With r²SCAN ΔSCF on r²SCAN+rVV10 geometries, we obtain for a Hf atom (in Cl2Hf; bonded to 2 Cl, and to 3 O of the surface) of the adsorbed product of the step HfCl3* → HfCl2* + Cl* (earlier: HfCl4 dissociates at its bond to Cl) on bare monoclinic HfO2(-111) (coverage 0.76 per nm²) (remark: not checked against measurements; the product may have lower forms; less sure for a transition metal in a compound) a core-level Hf 4f7/2 binding-energy shift (relative to Hf bonded to 4 Cl in gaseous HfCl4) of -2.58 eV, an initial-state part of the Hf 4f7/2 shift (relative to Hf bonded to 4 Cl in gaseous HfCl4) of -1.46 eV and a final-state (screening) part of the Hf 4f7/2 shift (relative to Hf bonded to 4 Cl in gaseous HfCl4) of -1.12 eV.
With r²SCAN ΔSCF on r²SCAN+rVV10 geometries, we obtain for a Hf atom (in Cl3H2HfO3Sn; bonded to 2 O and 3 Cl) of the adsorbed product of the step Sn-O-H* + HfCl4 → Sn-O-HfCl3* + HCl (earlier: SnCl4 binds at O-H and loses Cl as HCl, then H2O replaces the grafted group's Cl with OH, releasing HCl (three times)) on SiO₂(101) (α-cristobalite, single SiOH: 4.9 nm⁻²) (surface coverage 0.61 nm⁻²) (remark: not checked against measurements; the product may have lower forms; less sure for a transition metal in a compound) a core-level Hf 4f7/2 binding-energy shift (relative to Hf bonded to 4 Cl in gaseous HfCl4) of -1.17 eV, an initial-state part of the Hf 4f7/2 shift (relative to Hf bonded to 4 Cl in gaseous HfCl4) of -0.56 eV and a final-state (screening) part of the Hf 4f7/2 shift (relative to Hf bonded to 4 Cl in gaseous HfCl4) of -0.61 eV.